Calculations on the reaction [C2H3O2]* + Ti(NMe2)4 → NMe2* + [C2H3O2]Ti(NMe2)3* (Ti(NMe2)4 = tetrakis(dimethylamido)titanium) at a full inhibitor layer of acetic acid (bound by AcOH → C2H3O2* + ½ H2; 7.6 per nm²), less one molecule per cell, on bare ruthenium(0001) (1.57 nm² surface unit cell, gas-phase pressure of 10 Pa) with transition-state theory on rev-vdW-DF2//r2SCAN+rVV10 (remark: not checked against measurements; a chelated product may be lower; a product has no bond to the surface, and might desorb; the product can fall back, so it assumes a further step that takes 1 s; with estimated vibrations) yield a log10 of the net rate per site in s⁻¹, ignoring competing reactions (150 °C) of -30.3, a log10 of the net rate per site in s⁻¹, ignoring competing reactions (250 °C) of -25.9 and a log10 of the net rate per site in s⁻¹, ignoring competing reactions (350 °C) of -24.1.
Calculations on the gas-phase dissociative electron attachment e⁻ + SbH2(NMe2) → SbH2⁻ + NMe2 with B2GP-PLYP-D3(BJ)//ωB97X-D3(BJ) (remark: not checked against measurements) yield a thermochemical threshold energy at 0 K of 0.81 eV.
With ωB97M-V//ωB97X-D3(BJ), we obtain for gaseous TaCl4(NC4H8) (name: tetrachloro(pyrrolidino)tantalum) a Ta 5d share of the extra electron's orbital in the relaxed anion of 74 %, a Cl 3p share of the extra electron's orbital in the relaxed anion of 17 %, a share of the extra electron's orbital in the relaxed anion that lies outside the free atoms' occupied shells of 6 % and a root-mean-square radius of the extra electron's orbital in the relaxed anion of 1.7 Å.
With PBE0-D3(BJ)//ωB97X-D3(BJ), we obtain for gaseous SiMe2(OSiMe3) (name: dimethyl(trimethylsiloxo)silicon) (remark: not checked against measurements) a vertical ionization energy of 7.10 eV, an adiabatic ionization energy of 5.79 eV, a vertical electron affinity of 0.21 eV, an adiabatic electron affinity of 0.90 eV and an anion vertical detachment energy of 1.58 eV.
With optB88-vdW//rev-vdW-DF2, we obtain for C/MoSi2(10-11) (atomic adlayer, Si-terminated hexagonal-phase substrate) (surface cell area 1.07 nm²) (remark: not checked against measurements) a mean formation energy per adsorbate (0.9 per nm², against CH4(g) and H2(g)) of 1.59 eV.
With HSE06 on r2SCAN+rVV10 geometries, we obtain for polar orthorhombic Hf0.5Zr0.5O2 containing Ge on 6.25% of cation sites and uncompensated V_O on 3.12% of O sites (zero pressure, single Hf15Zr15Ge2O62 SQS realization, uniform (no nucleation or domain walls) switching via Pbcm with through-plane O displacement past the cations) (remark: not checked against measurements) a switching barrier of 168.4 meV per formula unit.
With r2SCAN+rVV10, we obtain for the reaction O-H* + SiH3Cl → O-SiH2Cl* + H2 on methylated a-SiO2 slab modeling SiOCH, bearing 2.8 Si-CH3 groups and 1.4 OH groups per nm² (1.45 nm² supercell) (remark: one patch of a glass that a learned potential made; the slab may have a lower form) a Bader charge of the reacting O atom at the transition state of -1.56 e and a Bader charge of the reacting Si atom at the transition state of 2.92 e.
Calculations on the reaction O-H* + RuCp2 → O-Ru(C5H5)* + CpH (RuCp2 = bis(cyclopentadienyl)ruthenium) on amorphous WO3 with 4.1 OH per nm² (a model of tungsten's native oxide) (1.46 nm² cell, gas at 10 Pa) with transition-state theory on optB88-vdW//r2SCAN+rVV10 (remark: r2SCAN+rVV10 missed its lab check on sticking probabilities; an approximate top, which may be no true saddle; one patch of a glass that a learned potential made; with estimated vibrations) yield a Arrhenius activation energy of the reaction from the adsorbed state (250 °C) of 1.04 eV, a log10 of the rate constant of the reaction from the adsorbed state in s⁻¹ (250 °C) of 3.0, a log10 of the reverse rate constant in s⁻¹ (250 °C) of 11.6 and a log10 of the reaction probability per collision (250 °C) of -4.2.
Calculations on C49-TiSi2 with RPBE (remark: not checked against measurements) yield a ballistic conductance per area (across the (111) plane) of 0.359 ×10¹⁵ S/m² and a ballistic conductance per area (mean over all planes) of 0.318 ×10¹⁵ S/m².
Calculations on the reaction CCHCHCCCHC* → CHCHCCCHC* + C* on Ir(211) with harmonic transition-state theory on RPBE//rev-vdW-DF2 yield a log10 of the forward rate constant in s⁻¹ (200 °C) of -0.3, a log10 of the forward rate constant in s⁻¹ (300 °C) of 2.0, a log10 of the forward rate constant in s⁻¹ (400 °C) of 3.7 and a log10 of the backward rate constant in s⁻¹ (300 °C, per site at unit coverages) of -0.2.
Calculations on an isolated pair of neutral Zn and Nb atoms (lowest electronic state found, classical scattering by the repulsive part of the potential, by centre-of-mass energy) with scalar-relativistic CCSD(T) (remark: not checked against measurements; less sure, as one determinant describes the pair poorly) yield a momentum-transfer cross section (at 100 eV) of 4.11 Å².
Calculations on an O atom (bonded to 4 In at 2.15 to 2.36 Å) in a-In–Ga–Zn–O with cation ratio In:Ga:Zn = 4:2:3 (melt-quench model no. 5, without defects) with r2SCAN with semicore states (remark: such values missed their lab check; a learned potential made the glass) yield a quadrupole coupling C_Q of ¹⁷O of 2.66 MHz.
With DD-r2SCAN, we obtain for N(i) in β-Si3N4 (total spin moment of 1 μB in the -2 charge state and 0 μB in the -3 charge state, with a metastable structure in the -3 charge state) (remark: one charge is never the lowest (negative U)) a transition level above valence band (-2/-3) of 4.68 eV and a transition level below conduction band (-2/-3) of 2.27 eV.
Calculations on a Ga atom (neighbours O at 1.83, 1.84, 2.00, 2.02 and 2.04 Å; nearest metal Ga at 2.80 Å) in a-InGaZnO4 at a low density of 5.24 g/cm³ (melt-quench model no. 3, without defects) with r2SCAN ΔSCF (remark: not checked against measurements; a learned potential made the glass) yield a core-level Ga 2p binding-energy shift (relative to its element's mean in the defect-free film) of 0.24 eV.
With HSE06-D3(BJ)//r2SCAN+rVV10, we obtain for the ligand transfer F* + BCl3 → Cl* + BFCl2, which hands Cl to a top Hf atom (originally bonded to 6 F) on (100) surface of HfF4 (1.52 nm² surface cell) (remark: not checked against measurements) an adsorption energy before reaction (negative if bound) of -0.50 eV, a reaction energy (from the separated reactants to the separated products) of -0.39 eV, a reaction energy (from the separated reactants to the adsorbed products, before desorption) of -0.55 eV and a desorption energy of the gaseous product of 0.16 eV.
With DFT-HSE06, we obtain for O_i in a-Ga-Zn-O (Ga:Zn = 5:1) (at a site where it rests at charge 0 as a peroxide ion, with O bonded to Ga at 1.90 Å, and O bonded to Ga at 1.92 Å, Ga at 2.01 Å, Fermi level at the conduction band minimum, against ½O2) (remark: a learned potential made the glass; not checked against measurements, and a related check on crystals missed; one site in one model) a formation energy (charge 0) of 1.25 eV and a formation energy (charge -2) of -1.97 eV.
Calculations on the Kr + La system (two neutral atoms in free space) (unrestricted formalism, lowest electronic state obtained) with scalar-relativistic r2SCAN yield a net number of unpaired spins (0.35 Å apart) of 1, a net number of unpaired spins (0.4 Å apart) of 3, a net number of unpaired spins (0.45 Å apart) of 1, a net number of unpaired spins (0.5 Å apart) of 1, a net number of unpaired spins (0.6 Å apart) of 7 and a net number of unpaired spins (0.7 Å apart) of 1.
With B2GP-PLYP-D3(BJ)//ωB97X-D3(BJ), we obtain for the gas-phase DEA pathway of Ir(SiH3)(CO) with Ir(SiH3)⁻ as the ionic fragment and CO as the neutral fragment (remark: not checked against measurements) a thermochemical threshold energy at 0 K of 0.87 eV.
With DFT-r2SCAN, we obtain for a nearest-neighbor C(Al)–N(O) pair in alpha-Al2O3 (space group R-3c) (charge-state-specific ground-state geometry) (remark: not checked against measurements) a transition level above valence band (0/-2) of 4.48 eV, a pressure coefficient of the transition level's height above the valence band (0/-2) of 31 meV/GPa and a pressure coefficient of the transition level's depth below the conduction band (0/-2) of 19 meV/GPa.
With HSE06 (relaxed in HSE06) + transition-state theory with r2SCAN prefactors, we obtain for V_O in a-In-Ga-Zn-O (In:Ga:Zn = 10:1:1) (structure 7, 177 atoms per cell) (remark: a learned potential made the glass; not checked against measurements; the highest saddle's energy is only estimated; corrected for the glass's own relaxation) a log10 of the defect's diffusivity in cm²/s (charge +2, at 100 °C) of -17.3, a log10 of the defect's diffusivity in cm²/s (charge +2, at 200 °C) of -14.1, a log10 of the defect's diffusivity in cm²/s (charge +2, at 300 °C) of -12.1 and a log10 of the defect's diffusivity in cm²/s (charge +2, at 400 °C) of -10.6.
With optB88-vdW//rev-vdW-DF2, we obtain for the reaction H2* → 2 H* on Rh(111) precovered with 9.9 O per nm² (1.01 nm² cell) (remark: not checked against measurements; the search may have missed a lower arrangement of the layer) a reaction energy (each species adsorbed separately) of 0.15 eV.
Calculations on cyclo[C(CH2CH3)CH2CH2CH2CH2CH] adsorbed on Mo(110) with r2SCAN+rVV10//rev-vdW-DF2 (remark: the same calculation in rev-vdW-DF2 missed its lab check on binding energies) yield a harmonic free energy of adsorption at 10 Pa (200 °C) of -0.54 eV, a harmonic free energy of adsorption at 10 Pa (300 °C) of -0.25 eV and a harmonic free energy of adsorption at 10 Pa (400 °C) of 0.04 eV.
With rev-vdW-DF2, we obtain for the Si-terminated NbSi2(10-12) surface with one Si atom at 4.1 Å depth replaced by Ga (remark: this method missed its lab check on pure metals) a substitution energy (Ga taken from gaseous GaH3 minus 3/2 H2, Si returned to solid Si) of -0.95 eV.
With DFT-HSE06, we obtain for B on N's site in YAl3N4 (space group Cm) (an ordered alloy, on the 2a site with 2 Al + 2 Y neighbours at a mean 1.99 Å) (remark: a charge may not be stable; the host's gap may be too narrow) a transition level above valence band (+2/+1) of 2.36 eV, a transition level below conduction band (+2/+1) of 1.38 eV, a transition level above valence band (+1/0) of 2.54 eV and a transition level below conduction band (+1/0) of 1.20 eV.